Computed values

| Compound | Space group | System | Method | Result |
|---|---|---|---|---|
| tetragonal GaMoO$_6$Sn | P4$_2$nm | - | r2SCAN+U | root-mean-square displacement of Ga along one axis at 298 K 0.062 angstrom; root-mean-square displacement of Sn along one axis at 298 K 0.055 angstrom; root-mean-square displacement of Mo along one axis at 298 K 0.052 angstrom; root-mean-square displacement of O along one axis at 298 K 0.070 angstrom |
| Nd3Si2O8Cl | C2/c, no. 15 | absolute temperature 300 K | r²SCAN | κ$_L$ 1.8 W/m-K; isotopically pure lattice thermal conductivity 1.8 W/m-K; lattice thermal conductivity at a crystallite size of 100 nm 1.5 W/m-K; thermal diffusivity α (lattice only) 0.82 mm²/s; constant-volume heat capacity 2.15 MJ/(m³ K); heat-capacity-weighted anharmonic phonon linewidth as a percentage of frequency 3.4 |
| tetragonal BaGe$_3$Pd | I4mm | - | r²SCAN | electron–phonon mass-enhancement parameter λ 0.47; proportion of the total e-ph coupling strength λ carried by the three lowest-lying branches 27 %; SC transition temperature (Tc) 0.76 K; superconducting critical temperature T$_c$ (anisotropic calculation) 0.80 K; McMillan superconducting critical temperature 0.86 K; Allen–Dynes T$_c$ 0.88 K |
| monoclinic CoO$_6$TiY$_2$ | P2$_1$/c | at a temperature of 600 K | r2SCAN+U | 100 × F$_{cubic}$/F$_{harmonic}$ at classical thermal displacements 20; percentage contribution of four-phonon processes to the scattering of heat-carrying phonons 13; coherence contribution to lattice thermal conductivity in percent 29 |
| orthorhombic mercuric amidochloride (Hg(NH$_2$)Cl) | Pmma | conduction electrons | HSE06 with spin–orbit coupling | maximum S²σ/τ at 300 K 3.3 ×10¹⁰ W/(m K² s); maximum S²σ/τ at 600 K 9.2 ×10¹⁰ W/(m K² s); maximum S²σ/τ at 900 K 16 ×10¹⁰ W/(m K² s) |
| orthorhombic AsTeTi | Immm | holes | HSE06 with spin–orbit coupling | maximum S²σ/τ at 300 K 2.3 ×10¹⁰ W/(m K² s); maximum S²σ/τ at 600 K 10 ×10¹⁰ W/(m K² s); maximum S²σ/τ at 900 K 18 ×10¹⁰ W/(m K² s) |
| chalcopyrite zinc germanium nitride | - | - | r²SCAN | Zn-projected mean phonon frequency 189 cm⁻¹; Ge-projected mean phonon frequency 282 cm⁻¹; N-projected mean phonon frequency 597 cm⁻¹ |
| trigonal CaIrO$_6$Pt | P$\bar{3}$1c | at a temperature of 300 K | r²SCAN | κ$_L$ 13 W/m-K; isotopically pure lattice thermal conductivity 13 W/m-K; lattice thermal conductivity at a crystallite size of 100 nm 8.4 W/m-K; thermal diffusivity α (lattice only) 5.2 mm²/s; constant-volume heat capacity 2.39 MJ/(m³ K); heat-capacity-weighted anharmonic phonon linewidth as a percentage of frequency 0.86 |